Calculated properties

Crystal	Symmetry	Case	Method	Remark	ΔE_f [eV per atom]
Ba5Sr3Ca2Zn2	No. 44	-	MS-B86bl	doubtful: it includes the strain energy of another functional's geometry	-0.03
Cs3KRb2S6	No. 44	-	MACE-MPA-0 (machine-learned potential)	-	-0.93
Sc2Co4MgZn	No. 38	-	MACE-MPA-0 (machine-learned potential)	-	-0.13
Ta6RhNi	No. 200	-	RPA@r²SCAN	-	-0.19
VSnSSe3	Pm	-	SevenNet-l3i5 (machine-learned potential)	doubtful: it includes the strain energy of another functional's geometry	-0.47
MgLa3Pt2AuIn2	No. 38	-	DFT (r2SCAN)	-	-0.98
In2Te4S	No. 12	-	DFT-LDA	doubtful: it includes the strain energy of another functional's geometry	-0.14
Hf2Cu3Ga	Fmmm	-	hybrid DFT (HSE06)	-	-0.21
Pt5Sn2	No. 123	-	r²SCAN+D3(BJ)-ATM+SOC	-	-0.35
GeSi2O6	No. 15	-	DFT (r2SCAN)	-	-2.58
Sc2GeO5	No. 141	-	DFT (r2SCAN)	-	-3.09
AlAsSiS	No. 156	two-dimensional (2D) nanosheet, 1 ML	r²SCAN+D4+SOC	-	-0.55
VRu3Ge2	No. 123	-	PET-OMat-S (machine-learned potential)	-	-0.24
AgVF6	No. 12	-	MS1	doubtful: it includes the strain energy of another functional's geometry	-2.31
LiCdPSe4	No. 82	-	rVV10	doubtful: it includes the strain energy of another functional's geometry	-0.43
ZnCdSn2Sb4	No. 82	-	PET-MAD-S 1.6 (machine-learned potential)	-	-0.10
HfTiN2	No. 141	-	DFT (PBEsol)	-	-1.94
Ba2In	No. 62	-	SOGGA	doubtful: it includes the strain energy of another functional's geometry	-0.30
Sn3Ge2S2Se8	Cm	-	rVV10	-	-0.23
Y3AsS2	No. 164	-	DFT-LDA	doubtful: it includes the strain energy of another functional's geometry	-2.07
Li2Cu2In8AsP3S8	Pm	-	DFT (r2SCAN)	-	-0.70
In8NAs7	No. 146	-	DFT (PBEsol)	-	-0.04
CaCu2Ge	No. 194	-	PET-MAD-S 1.6 (machine-learned potential)	-	-0.31
Ti2PtAl3	No. 65	-	DFT-LDA	doubtful: it includes the strain energy of another functional's geometry	-0.68